MgCdZn2O4 [Pm] (2 + 2 superlattice) was studied in PBEsol, where its mean Cd–neighbor distance (4 nearest neighbors) equals 2.175 angstrom and its mean Mg–neighbor distance (4 nearest neighbors) equals 1.999 angstrom.